Simulation summary

4H-silicon carbide (space group #186), Au-for-C substitution (Au(C)), 4H, hexagonal C site, charge state +1 | DFT (PBEsol) (remark: from a small supercell, whose images affect the defect strongly) | dNN(Au–Si): 2.25 Å | Au–Si stretching force constant for the nearest Si atom: 15.3 eV/Å² | distance from Au to each of its 2nd to 4th closest Si neighbours: 2.28 Å | bond-stretching force constant between gold and each of its 2nd to 4th closest silicon atoms: 12.1 eV/Å²